Calculations on GeSbS3 [R-3] with LDA yield a GH of 19.11 GPa, a Young's modulus (Voigt–Reuss–Hill average) of 48.90 GPa, an elastic constant C11 of 95.00 GPa, an elastic constant C12 of 37.44 GPa and an elastic constant C13 of 18.10 GPa.
With MACE-MPA-0+D3(BJ) (machine-learned potential), we obtain for Li2GaBS4 [I-4] a GH of 27.50 GPa, a Young's modulus (Voigt–Reuss–Hill average) of 72.11 GPa, an elastic constant C11 of 98.65 GPa, an elastic constant C12 of 38.21 GPa, an elastic constant C13 of 55.90 GPa and an elastic constant C33 of 75.69 GPa.
Calculations on orthorhombic Co2Sn3Pb [Fmm2, no. 42] with PET-OMat-S (machine-learned potential) yield a GH of 44.70 GPa, a Young's modulus (Voigt–Reuss–Hill average) of 114.1 GPa, a largest normal-mode wavenumber at the simulation cell's Brillouin-zone center of 198.3 cm-1, a Poisson's ratio νH in the Hill approximation of 0.277, an isotropic aggregate VP of 3.845 km s⁻¹ and a transverse sound velocity vt of the polycrystalline aggregate of 2.137 km s⁻¹.
With r2SCAN, we obtain for tetragonal Mg2STe [I-42d, no. 122] a GH of 17.23 GPa, a Young's modulus (Voigt–Reuss–Hill average) of 46.16 GPa, an elastic constant C11 of 61.11 GPa, an elastic constant C12 of 41.48 GPa and an elastic constant C13 of 41.66 GPa.
With PBEsol, we obtain for In4P2AsSb [R3m] a GH of 25.41 GPa, a Young's modulus (Voigt–Reuss–Hill average) of 66.17 GPa, an elastic constant C11 of 93.59 GPa, an elastic constant C12 of 39.73 GPa, an elastic constant C13 of 32.46 GPa and an elastic constant C33 of 105.0 GPa.
With PET-MAD-S 1.6+D3(BJ) (machine-learned potential), we obtain for rhombohedral KAsTe2 [R3m, no. 160] a GH of 17.26 GPa, a Young's modulus (Voigt–Reuss–Hill average) of 44.10 GPa, an elastic constant C11 of 53.39 GPa, an elastic constant C12 of 23.78 GPa, an elastic constant C13 of 21.18 GPa and an elastic constant C33 of 58.15 GPa.
Calculations on tetragonal Ti2Pt2Au2InAl [P-4m2, no. 115] with MACE-MPA-0 (machine-learned potential) yield a GH of 23.64 GPa, a Young's modulus (Voigt–Reuss–Hill average) of 66.81 GPa, an elastic constant C11 of 179.3 GPa, an elastic constant C12 of 75.22 GPa, an elastic constant C13 of 127.2 GPa and an elastic constant C33 of 147.0 GPa.
With MACE-MPA-0 (machine-learned potential), we obtain for trigonal Hf2CoCuGe2 [P3m1, no. 156] a GH of 77.90 GPa, a Young's modulus (Voigt–Reuss–Hill average) of 198.5 GPa, an elastic constant C11 of 255.4 GPa, an elastic constant C12 of 117.5 GPa, an elastic constant C13 of 90.86 GPa and an elastic constant C33 of 218.9 GPa.
Calculations on rhombohedral CuAl4GaO8 [R3m, no. 160] with HSE06 yield a GH of 93.08 GPa, a Young's modulus (Voigt–Reuss–Hill average) of 242.8 GPa, a largest normal-mode wavenumber at the simulation cell's Brillouin-zone center of 806.8 cm-1, a Poisson's ratio νH in the Hill approximation of 0.304, an isotropic aggregate VP of 8.439 km s⁻¹ and a transverse sound velocity vt of the polycrystalline aggregate of 4.476 km s⁻¹.
Calculations on BaCaMo2N2 [P-4m2] with PET-MAD-S 1.6 (machine-learned potential) yield a GH of 51.84 GPa, a Young's modulus (Voigt–Reuss–Hill average) of 132.4 GPa, an elastic constant C11 of 181.6 GPa, an elastic constant C12 of 75.23 GPa, an elastic constant C13 of 62.10 GPa and an elastic constant C33 of 140.0 GPa.
With PET-OMat-S (machine-learned potential), we obtain for monoclinic HfZrZnN [C2/m, no. 12] a GH of 75.81 GPa, a Young's modulus (Voigt–Reuss–Hill average) of 189.3 GPa, a largest normal-mode wavenumber at the simulation cell's Brillouin-zone center of 522.5 cm-1, a mixing energy relative to Hf2ZnN and Zr2ZnN in the R-3m structure of -2.492 meV/atom, a Poisson's ratio νH in the Hill approximation of 0.249 and an isotropic aggregate VP of 4.991 km s⁻¹.
With PET-OMat-S+D3(BJ) (machine-learned potential), we obtain for monoclinic La4Te3SeS2 [Pm, no. 6] a GH of 15.65 GPa, a Young's modulus (Voigt–Reuss–Hill average) of 39.56 GPa, a largest normal-mode wavenumber at the simulation cell's Brillouin-zone center of 207.6 cm-1, a mixing energy relative to La2Te2S and La2Se2S in the R-3m structure of 3.707 meV/atom and a Poisson's ratio νH in the Hill approximation of 0.264.
Calculations on orthorhombic BaAgAl2Si [Imm2, no. 44] with PET-MAD-S 1.6 (machine-learned potential) yield a GH of 40.38 GPa, a Young's modulus (Voigt–Reuss–Hill average) of 98.44 GPa, a Poisson's ratio νH in the Hill approximation of 0.219, an isotropic aggregate VP of 4.794 km s⁻¹, a transverse sound velocity vt of the polycrystalline aggregate of 2.876 km s⁻¹ and a Debye temperature ΘD from the average sound velocity of 336.7 K.
Calculations on Nb2CSb MAX phase with SevenNet-l3i5 (machine-learned potential) yield a GH of 42.36 GPa, a Young's modulus (Voigt–Reuss–Hill average) of 116.6 GPa, an elastic constant C11 of 207.2 GPa, an elastic constant C12 of 125.0 GPa, an elastic constant C13 of 132.6 GPa and an elastic constant C33 of 214.2 GPa.
Calculations on orthorhombic ZrTa3Al2 [Fmm2, no. 42] with PET-OMat-S (machine-learned potential) yield a GH of 59.27 GPa, a Young's modulus (Voigt–Reuss–Hill average) of 157.0 GPa, a Poisson's ratio νH in the Hill approximation of 0.324, an isotropic aggregate VP of 4.666 km s⁻¹, a transverse sound velocity vt of the polycrystalline aggregate of 2.380 km s⁻¹ and a Debye temperature ΘD from the average sound velocity of 301.8 K.
Calculations on monoclinic PtPbS2Se [C2/m, no. 12] with r²SCAN+rVV10 yield a GH of 11.07 GPa, a Young's modulus (Voigt–Reuss–Hill average) of 29.20 GPa and a Poisson's ratio νH in the Hill approximation of 0.319.
With PBEsol, we obtain for Hg4Te3Se [P-43m] a GH of 13.38 GPa, a Young's modulus (Voigt–Reuss–Hill average) of 36.46 GPa, a largest normal-mode wavenumber at the simulation cell's Brillouin-zone center of 149.7 cm-1, a mixing energy relative to HgTe and HgSe in the F-43m structure of 8.406 meV/atom, a Poisson's ratio νH in the Hill approximation of 0.362 and an isotropic aggregate VP of 2.791 km s⁻¹.
Calculations on rhombohedral Na5NCl2 [R-3m, no. 166] with PBEsol yield a GH of 14.35 GPa, a Young's modulus (Voigt–Reuss–Hill average) of 35.99 GPa, an elastic constant C11 of 46.04 GPa, an elastic constant C12 of 17.08 GPa, an elastic constant C13 of 14.83 GPa and an elastic constant C33 of 35.87 GPa.
Calculations on CsCl-type CsI (at 0.5 GPa) with LDA yield a GH of 11.16 GPa, a Young's modulus (Voigt–Reuss–Hill average) of 28.12 GPa, an elastic constant C11 of 32.28 GPa, an elastic constant C12 of 13.08 GPa and an elastic constant C44 of 12.35 GPa. In experiments on CsI (CsCl structure, Pm-3m) at ambient pressure, the C11 is 24.5 GPa (single crystal, 298 K, adiabatic, ultrasonic). In experiments on CsI (CsCl type, Pm-3m) at ambient pressure, the shear modulus is 7.3 GPa. In experiments on CsI (Pm-3m) at ambient pressure, the C12 is 6.7 GPa (300 K) and the C44 is 6.2 GPa (single crystal, 293 K, ultrasonic). In experiments on CsI (cubic, Pm-3m) at ambient pressure, the Young's modulus is 18 GPa (293 K, polycrystal average from single-crystal data).
Calculations on Ag2AlGaSSe3 [P1] with PET-OMAD-S (machine-learned potential) yield a GH of 17.33 GPa, a Young's modulus (Voigt–Reuss–Hill average) of 46.84 GPa, a Poisson's ratio νH in the Hill approximation of 0.352, an isotropic aggregate VP of 3.819 km s⁻¹, a transverse sound velocity vt of the polycrystalline aggregate of 1.826 km s⁻¹ and a Debye temperature ΘD from the average sound velocity of 214.3 K.
Calculations on CuAgCdGeTe4 [I-4] with PBEsol yield a GH of 17.45 GPa, a Young's modulus (Voigt–Reuss–Hill average) of 46.90 GPa, a largest normal-mode wavenumber at the simulation cell's Brillouin-zone center of 216.3 cm-1, a mixing energy relative to Cu2CdGeTe4 and Ag2CdGeTe4 in the I-42m structure of -1.306 meV/atom, a Poisson's ratio νH in the Hill approximation of 0.344 and an isotropic aggregate VP of 3.469 km s⁻¹.
Calculations on Fe2BiSbO8 [Immm] with HSE06 (remark: not the ground state) yield a GH of 93.65 GPa, a Young's modulus (Voigt–Reuss–Hill average) of 242.0 GPa, a largest normal-mode wavenumber at the simulation cell's Brillouin-zone center of 749.6 cm-1, a maximum spin magnetic moment on a single atom of 4.215 Bohr magnetons, a Poisson's ratio νH in the Hill approximation of 0.292 and an isotropic aggregate VP of 6.814 km s⁻¹.
With PBEsol, we obtain for tetragonal CsRbCaF4 [I4mm, no. 107] a GH of 16.80 GPa, a Young's modulus (Voigt–Reuss–Hill average) of 43.86 GPa, an elastic constant C11 of 79.63 GPa, an elastic constant C12 of 15.70 GPa and an elastic constant C13 of 20.47 GPa.
With PET-OMAD-S (machine-learned potential), we obtain for SrIn2P2 [R-3m] a GH of 36.19 GPa, a Young's modulus (Voigt–Reuss–Hill average) of 88.67 GPa, an elastic constant C11 of 108.9 GPa, an elastic constant C12 of 25.18 GPa, an elastic constant C13 of 29.26 GPa and an elastic constant C33 of 98.72 GPa.